First-principles data

1. PbCdTe2 (C2/m): LDA (remark: doubtful: it includes the strain energy of another functional's geometry) formation energy per atom -0.3 eV per atom
2. AlBPSb (Pm): N12 (remark: doubtful: the k-mesh, or the interpolation on it, may be too coarse) electronic DOS in a window of about ±0.2 eV centered on the Fermi energy 0.123 states/eV per atom